We ran r2SCAN + spin-orbit coupling + Boltzmann transport with a constant relaxation time on YNiGe3 (Cmmm) (r2SCAN structure, axes a < c < b) (remark: the same calculation in r2SCAN missed its lab check on Hall coefficients for a constant mean free path; a component's sign depends on the scattering that is assumed; so anisotropic that a polycrystal's value can lie far from the mean) and found that its ordinary R_H (B ∥ a, B → 0, 295 K) is 1.76 ×10⁻¹⁰ m³/C, its low-field Hall coefficient R_0 for H ∥ b at T = 295 K is 2.50 ×10⁻¹⁰ m³/C, its weak-field ordinary Hall constant at 295 K for a c-axis field (positive if hole-like) is 0.636 ×10⁻¹⁰ m³/C and its direction-averaged ordinary low-field Hall coefficient R_H at 295 K (negative for electrons) is 1.63 ×10⁻¹⁰ m³/C.
We ran r2SCAN + spin-orbit coupling + Boltzmann transport with a constant relaxation time on Mo5SiB2 (T2) (r2SCAN structure) (remark: the same calculation in r2SCAN missed its lab check on Hall coefficients for a constant mean free path) and found that its ordinary R_H (B ∥ a, B → 0, 295 K) is -1.31 ×10⁻¹⁰ m³/C, its weak-field ordinary Hall constant at 295 K for a c-axis field (positive if hole-like) is -3.12 ×10⁻¹⁰ m³/C and its direction-averaged ordinary low-field Hall coefficient R_H at 295 K (negative for electrons) is -1.92 ×10⁻¹⁰ m³/C.
When RhHg2 (P4/mmm) (r2SCAN structure) is calculated with r2SCAN + spin-orbit coupling + Boltzmann transport with a constant relaxation time (remark: the same calculation in r2SCAN missed its lab check on Hall coefficients for a constant mean free path; a component's sign depends on the scattering that is assumed), the ordinary R_H (B ∥ a, B → 0, 295 K) is -1.29 ×10⁻¹⁰ m³/C, the weak-field ordinary Hall constant at 295 K for a c-axis field (positive if hole-like) is -0.500 ×10⁻¹⁰ m³/C and the direction-averaged ordinary low-field Hall coefficient R_H at 295 K (negative for electrons) is -1.03 ×10⁻¹⁰ m³/C.
We ran r2SCAN + Boltzmann transport with a constant relaxation time on LuNiSi2 (Cmcm) (r2SCAN structure, axes a < c < b) (remark: this method missed its lab check on Hall coefficients for a constant mean free path; a component's sign depends on the scattering that is assumed) and found that its ordinary R_H (B ∥ a, B → 0, 295 K) is 2.99 ×10⁻¹⁰ m³/C, its low-field Hall coefficient R_0 for H ∥ b at T = 295 K is -0.115 ×10⁻¹⁰ m³/C, its weak-field ordinary Hall constant at 295 K for a c-axis field (positive if hole-like) is 1.75 ×10⁻¹⁰ m³/C and its direction-averaged ordinary low-field Hall coefficient R_H at 295 K (negative for electrons) is 1.54 ×10⁻¹⁰ m³/C.